r²SCAN run on PtO2 (space group Pnma, #62) finished: atomic volume = 11.8 Å³/atom
r2SCAN+rVV10 run on KCl3 (space group Pa-3) finished: atomic volume = 28.0 Å³/atom